We ran ωB97M-V/SMD//B3LYP-D4 with no outer waters on aqueous [Mn(HO2)2(H2O)4]⁺ (octahedral, quintet, ligand bound by 2 O, protonated at O ×2; ligand, in any protonation state: peroxide) and found that its Mn–O(ligand) Wiberg bond index is 0.57, its lowest Mn–O(H2O) WBI is 0.14 and its largest Mn–O(water) Wiberg bond index is 0.23. We ran ωB97M-V/SMD//B3LYP-D4 with no outer waters on the [Mn(HO2)(OH)(H2O)4] species in an aqueous medium (octahedral, sextet, ligand bound by 1 O, protonated at O; ligand, in any protonation state: peroxide) and found that its Mn–O(ligand) Wiberg bond index is 0.23, its WBI of the Mn–O(hydroxide) bond is 0.32, its lowest Mn–O(H2O) WBI is 0.11 and its largest Mn–O(water) Wiberg bond index is 0.12.